When InAlPSb in R3m (on the lattice of GaAlPSb) is calculated with WC, the DOS near E_F (about ±0.2 eV) is 0.100 states/eV per atom. When the tungsten sulfide W₂S in No. 129 (at the lattice parameters of Nb₂S) is calculated with HSE06+D3(BJ), the DOS near E_F (about ±0.2 eV) is 0.650 states/eV per atom. We ran HSE on Ti₃WAl₄ intermetallic in No. 12 and found that its DOS near E_F (about ±0.2 eV) is 0.513 states/eV per atom. When the zirconium titanium telluride ZrTi₂Te₆ in No. 162 is calculated with HISS, the DOS near E_F (about ±0.2 eV) is 0.188 states/eV per atom.